{"formula": "tetragonal Al5Cu2Nb2Rh5", "sg": "No. 99", "xc": "PBE", "remark": "doubtful: the average over energy may be far from the value at the Fermi level itself, and can even change the other way", "DOS within ~0.4 eV of EF [states/eV per atom]": 0.446}
{"formula": "hexagonal AlBaSi", "sg": "No. 187", "case": "Ga-for-Si substitution, 25% Ga doping", "xc": "r2SCAN", "DOS within ~0.4 eV of EF [states/eV per atom]": 0.475}
{"formula": "monoclinic FeNi", "sg": "No. 5", "case": "Co-for-Fe substitution (site 2 of 3), 8.33% Co doping", "xc": "PBEsol", "DOS within ~0.4 eV of EF [states/eV per atom]": 1.015, "spin polarization near the Fermi level [%]": -42.78, "total magnetization of the cell [μ_B]": 37.42, "maximum local spin moment [μ_B]": 2.584}
{"formula": "monoclinic AlBe4Cu", "sg": "No. 8", "case": "neutral Be monovacancy (12-fold site), (110)-oriented, in-plane biaxial strain of -4.5%, supercell size 36 atoms", "xc": "PBE", "DOS within ~0.4 eV of EF [states/eV per atom]": 0.186}
{"formula": "orthorhombic ordered W0.5Mo0.5Te2", "sg": "No. 31", "xc": "LDA", "DOS within ~0.4 eV of EF [states/eV per atom]": 0.339}
{"formula": "Sc2VN3", "sg": "P-3m1", "xc": "optB88-vdW", "DOS within ~0.4 eV of EF [states/eV per atom]": 0.301}
{"formula": "CrFeAl2", "sg": "P4/mmm", "case": "Mo substituting for Cr, 1 in 8", "xc": "LDA", "DOS within ~0.4 eV of EF [states/eV per atom]": 0.907, "spin polarization near the Fermi level [%]": 2.47, "maximum local spin moment [μ_B]": 2.184}
{"formula": "cubic AgIn2Na3", "sg": "No. 227", "case": "Ge-for-In substitution, 1 out of 8", "xc": "AM05", "DOS within ~0.4 eV of EF [states/eV per atom]": 0.344}
{"formula": "orthorhombic ordered Sn0.125Ge0.875", "sg": "No. 38", "case": "As-for-Ge substitution (site 2 of 5), 3.57% As doping", "xc": "PBE", "remark": "doubtful", "DOS within ~0.4 eV of EF [states/eV per atom]": 0.121}
{"formula": "hexagonal HfN2W", "sg": "No. 174", "xc": "PBE", "DOS within ~0.4 eV of EF [states/eV per atom]": 0.149}
{"formula": "Ti4CN3", "sg": "Pm-3m", "xc": "LDA", "DOS within ~0.4 eV of EF [states/eV per atom]": 0.360}
{"formula": "trigonal Cu5Pt", "sg": "No. 164", "xc": "PBEsol", "DOS within ~0.4 eV of EF [states/eV per atom]": 0.328}
{"formula": "Pd2Si", "sg": "P-62m", "xc": "r2SCAN", "DOS within ~0.4 eV of EF [states/eV per atom]": 0.195}
{"formula": "HfZrN2", "sg": "P4/nmm", "xc": "PBEsol", "DOS within ~0.4 eV of EF [states/eV per atom]": 0.304}
{"formula": "rhombohedral iron palladium (FePd)", "sg": "No. 166", "xc": "r2SCAN+rVV10", "DOS within ~0.4 eV of EF [states/eV per atom]": 0.810, "spin polarization near the Fermi level [%]": -66.81, "maximum local spin moment [μ_B]": 3.138, "experiment": "FePd (CuAuI type, P4/mmm): ordered moment 2.85 μB (for Fe)"}
{"formula": "orthorhombic NTiZr", "sg": "No. 65", "xc": "LDA", "DOS within ~0.4 eV of EF [states/eV per atom]": 0.571}
{"formula": "orthorhombic Mo2NbS8W", "sg": "No. 25", "xc": "GFN1-xTB (tight binding)", "DOS within ~0.4 eV of EF [states/eV per atom]": 0.317}
{"formula": "AlB2-type vanadium diboride", "case": "neutral B monovacancy, 24-atom supercell", "xc": "PBE", "DOS within ~0.4 eV of EF [states/eV per atom]": 0.378}
{"formula": "HfZrNbN3", "sg": "C2", "xc": "PBE", "DOS within ~0.4 eV of EF [states/eV per atom]": 0.341}
{"formula": "W2Mo2Ge3Si5", "sg": "Pm", "xc": "PBEsol", "DOS within ~0.4 eV of EF [states/eV per atom]": 0.171}
{"formula": "KPb2", "sg": "Fd-3m", "xc": "PBE", "remark": "doubtful", "DOS within ~0.4 eV of EF [states/eV per atom]": 0.673}
{"formula": "hexagonal NbS2Sn", "sg": "No. 194", "xc": "PBEsol", "DOS within ~0.4 eV of EF [states/eV per atom]": 0.342}
{"formula": "GeSi3C3Sn", "sg": "P3m1", "case": "neutral Si vacancy (site 3 of 3), 32-atom cell", "xc": "optB86b-vdW", "DOS within ~0.4 eV of EF [states/eV per atom]": 0.171}
{"formula": "VTiSi4", "sg": "C2/m", "xc": "PBE", "DOS within ~0.4 eV of EF [states/eV per atom]": 0.445}
{"formula": "NaSn5", "sg": "P-421m", "case": "Cd substituting for Sn (5-fold site), 10% Cd", "xc": "PBEsol", "DOS within ~0.4 eV of EF [states/eV per atom]": 0.467}
{"formula": "Heusler Ag2InLi", "sg": "No. 225", "case": "neutral Li monovacancy, 32-atom supercell", "xc": "PW91", "remark": "doubtful", "DOS within ~0.4 eV of EF [states/eV per atom]": 0.312}
{"formula": "monoclinic Al5Cu3", "sg": "No. 6", "case": "Ag-for-Cu substitution (next to 9 Al and 3 Cu), 8.33% Ag doping", "xc": "PBE", "DOS within ~0.4 eV of EF [states/eV per atom]": 0.326}
{"formula": "monoclinic Ag5CuSn2", "sg": "No. 6", "xc": "r2SCAN", "DOS within ~0.4 eV of EF [states/eV per atom]": 0.253}
{"formula": "hcp elemental lithium", "sg": "No. 194", "case": "neutral H interstitial defect, 48-atom supercell", "xc": "optB88-vdW", "DOS within ~0.4 eV of EF [states/eV per atom]": 0.420}
{"formula": "ReO3", "sg": "P6322", "case": "V substituting for Re, under +1.5% of biaxial strain in the (0001) plane, 1 in 6", "xc": "PBE+U", "DOS within ~0.4 eV of EF [states/eV per atom]": 0.265}
{"formula": "orthorhombic nickel disilicide (NiSi2)", "sg": "No. 71", "case": "Zn-for-Si substitution, biaxial ε∥ = +2% on (110), doping level 1/16", "xc": "LDA", "DOS within ~0.4 eV of EF [states/eV per atom]": 0.265}
{"formula": "triclinic InPd2Sr2", "sg": "No. 2", "xc": "PBE", "DOS within ~0.4 eV of EF [states/eV per atom]": 0.469}